DFT results

At the r2SCAN level, ordered GaP₀.₅Sb₀.₅ in #115 shows a cell volume per atom of 24.3 Å3/atom. According to PBE, Nb₂CN in #25 ((100) plane strained biaxially by +2%) has a unit-cell edge length a of 2.852 angstrom, a unit-cell edge length b of 3.075 angstrom, a length of lattice vector c of 5.307 angstrom, a crystallographic density Dx of 7.559 g/cc, a mean distance to the closest neighbouring atom of 2.264 angstrom and a min. N–1NN distance of 2.273 angstrom. According to PBEsol, ZrN in #194 has a unit-cell edge length a of 3.164 angstrom, a length of lattice vector c of 5.440 angstrom, a crystallographic density Dx of 7.408 g/cc and a mean distance to the closest neighbouring atom of 2.278 angstrom. In the lab, ZrN (Fm-3m) shows a density of 7.35 g/cm³ (theoretical full density). At the MACE-MPA-0 (machine-learned potential) level, SrAg₃AuSb₂ in #160 shows a lowest q = 0 optical phonon frequency ν_opt (minus sign if imaginary) of 31.54 cm^-1. At the PBEsol level, SnGeSi₂O₈ in #143 (at 4 GPa) shows a cell volume per atom of 16.5 Å3/atom. According to LDA, Cd₅ZnTe₆ in #156 has a hole effective mass (harmonic mean over directions) of 0.163 mₑ. According to LDA, Ba2FeNbO6 in P4/mmm (at 7.5 GPa) has a net spin moment of 0.35 μ_B/atom. According to r2SCAN, ordered Ta₀.₂₅Nb₀.₇₅P in #1 (C2 ordering) has a unit-cell edge length a of 4.715 angstrom, a unit-cell edge length b of 4.715 angstrom, a length of lattice vector c of 6.183 angstrom, a crystallographic density Dx of 7.626 g/cc and a mean distance to the closest neighbouring atom of 2.534 angstrom.